DFT results

When SiMe3Cl adsorbed on amorphous Ta2O5 with 4.7 OH per nm² (0.79 intact molecules per nm²) is calculated with r2SCAN+rVV10 (remark: not checked against measurements; one small patch, and a learned potential made the glass; the surface is metastable, as it has a lower form; at best metastable, as a reacted form is lower in r2SCAN+rVV10), the E_slab+ads − E_slab − E_ads,free is -0.80 eV. We ran PBEsol ΔSCF on r2SCAN+rVV10 geometries on a surface N atom (bonded to H and 2 Si, and to Zr of the adsorbate; 0.8 Å below the adsorbate-free surface's top heavy atom) beside intact adsorbed ZrCl4 on F- and NH-terminated amorphous Si3N4 (4.3 and 4.3 per nm², respectively) (coverage 0.86 × 10¹⁴ cm⁻²) (remark: its lab check passed, but had no case like this; one small patch, and a learned potential made the glass; the surface is metastable, as it has a lower form) and found that its binding energy E_b of the nitrogen 1s level with respect to the vacuum level of the surface without adsorbates (calibrated to one measured line) is 403.44 eV and its N 1s CLS relative to the substrate component is 0.50 eV. We ran rev-vdW-DF2//r2SCAN+rVV10 on the reaction O-H* + O-Ge(OH)3* → (O)2Ge(OH)2* + H2O (condensation; following O-H* + GeCl4 → O-GeCl3* + HCl and then O-GeCl3* + H2O → O-GeCl2(OH)* + HCl and then O-GeCl2(OH)* + H2O → O-GeCl(OH)2* + HCl and then O-GeCl(OH)2* + H2O → O-Ge(OH)3* + HCl; the grafted Ge is bonded to one O of the surface) on OH-functionalized amorphous SiO2 (4.1 groups/nm²) (in-plane supercell area of 1.45 nm²) (remark: not checked against measurements; one patch of a glass that a learned potential made) and found that its energy barrier is 0.60 eV. When a single B adatom on clean RuAl(110) is calculated with RPBE (remark: the same calculation in r2SCAN+rVV10 missed its lab check on barriers), the hopping barrier along the easiest diffusion direction is 1.656 eV. When La on Hf's site next to Ti on Hf's site in HfZrO4 in Pc (polar orthorhombic phase, Hf and Zr in alternate (001) planes, charge 0, spin 1/2, about C1 symmetry) is calculated with PBEsol on HSE06 geometries (remark: a lower, rearranged state exists), the total spin population on the Hf atoms is -0.01 electrons, the total spin population on the La atoms is 0.01 electrons, the total spin population on the O atoms is 1.03 electrons, the total spin population on the Ti atoms is -0.02 electrons and the total spin population on the Zr atoms is -0.01 electrons. We ran r2SCAN meta-GGA on a Zn atom (bonded to 4 O; 2.43 Å from the defect) at interstitial H (charge +1; as a hydroxyl; nearest metals Zn at 2.4 Å, In at 2.6 Å, In at 2.7 Å, In at 2.7 Å and Zn at 3.0 Å) in amorphous indium-zinc oxide (2:1 In:Zn) (remark: such values missed their lab check; a learned potential made the glass; includes a lasting rearrangement of the glass) and found that its ⁶⁷Zn NQCC (C_Q) is -14.5 MHz and its η (EFG) is 0.66. When Nb on Mg's site in MgZnO2 in Pmc21 (an ordered alloy) is calculated with HSE06 hybrid DFT (remark: a less sure level; may be too deep; less sure for a partly filled d or f shell; the host's gap may be too narrow), the ε(2+/1+) − E_v is 3.56 eV and the E_c − ε(2+/1+) is 0.31 eV. When solid Ni3(hfac)6 (type: molecular crystal, space group: P21/c, Z (primitive): 4, model: ordered (actual crystal disordered)) is calculated with rev-vdW-DF2, the ρ_calc is 2.195 g/cm3 and the unique-axis length is 15.985 angstrom. When an ordered monolayer of the carboxylic acid C9H18O2 (R-COOH → RCOO* + ½ H2, R = octyl) on Re(0001) (clean surface) (surface density 4.36 molecules per nm², 2 in each cell) is calculated with optB88-vdW on rev-vdW-DF2 geometries (remark: this kind of calculation missed its lab check; such changes were mostly too negative; noisy by about 0.05 eV), the work function change upon coating is -1.75 eV. When an ordered monolayer of the carboxylic acid C7H6O2 (R-COOH → RCOO* + ½ H2, R = phenyl) on pristine TiC(100) (surface density 4.29 molecules per nm², 2 in each cell) is calculated with optB88-vdW on rev-vdW-DF2 geometries (remark: not checked against measurements; noisy by about 0.05 eV), the substrate workfunction (WF) before SAM deposition is 4.69 eV. When the reaction Ru(CH2CHCHCH2)(PhEt)* → Ru(CH2CHCHCH)(PhEt)* + H* on Ru(0001) precovered with 0.6 PhEt per nm² (1.59 nm² cell, PhEt: ethylbenzene) is calculated with optB88-vdW//rev-vdW-DF2 (remark: the same calculation in rev-vdW-DF2 missed its lab check on clean surfaces' barriers; a bond is so stretched that an adsorbate may be little more than its pieces), the forward activation barrier from the adsorbed reactant is 0.39 eV. When Sb on Ge's site next to a vacancy of Ge in diamond-cubic Ge in Fd-3m (at the measured lattice, charge 0, spin 1/2, about Cs symmetry, nucleus: Ge with 3 Ge at 2.45 Å and 1 Sb at 2.66 Å, 6.06 Å from the atom with the most spin) is calculated with r2SCAN on HSE06 geometries (remark: the isotropic part lacks core polarization), the isotropic hyperfine coupling A_iso of the ⁷³Ge nucleus is -15.1 MHz and the ⁷³Ge dipolar hyperfine constant T (A∥ = a_iso + 2T) is -1.79 MHz. We ran HSE06-D3(BJ)//r2SCAN+rVV10 on the reaction B(C2H5)3(g) + H* → B(C2H5)2* + C2H6(g) (exchange with a surface group; the molecule's C atom bonds to the surface group's H atom, and the rest of the molecule stays on the surface) at a surface N atom on H-covered GaN(000-1) (H on three top atoms in four, 1.05 nm² cell) (remark: not checked against measurements) and found that its ΔE_ads before reaction (negative if bound) is -0.80 eV, its overall reaction energy, from separated reactants to separated products is -1.07 eV, its E(adsorbed products) − E(separated reactants), before desorption is -1.44 eV and its product desorption energy is 0.37 eV. When a C atom (bonded to H and 2 C, and to W of the surface; C-C 1.50 to 1.52 Å, C-surface W 2.24 Å; one of 2 alike) of intact adsorbed RuCp2 on adsorbate-free W (110) facet (coverage 0.88 × 10¹⁴ cm⁻²) is calculated with RPBE ΔSCF on r2SCAN+rVV10 geometries (remark: its lab check passed, but had no case like this; partly dissociated, with a bond stretched by over 18%), the C 1s binding energy (referenced to the Fermi level, calibrated to one measured line) is 283.79 eV. We ran rev-vdW-DF2 on the reaction TaCp(NH)(CO)* → TaCp(NH)* + CO* on N-terminated ε-TaN(10-11) and found that its length of the breaking Ta-C bond in the transition state is 3.34 angstrom, its magnitude of the imaginary vibrational wavenumber at the saddle point, slab kept rigid is 188 cm-1, its net atomic Bader charges summed over the adsorbate in the transition state is -0.86 e and its E_ZPE(TS) − E_ZPE(IS) is -0.06 eV. When Pt in Fm-3m (in tension along [100], other stresses relaxed) is calculated with GGA-PBEsol (remark: sensitive to the electronic smearing; past the first instability in r2SCAN), the true tensile stress σ at ε = 37.5% is 32.0 GPa and the true tensile stress σ at ε = 40% is 31.5 GPa.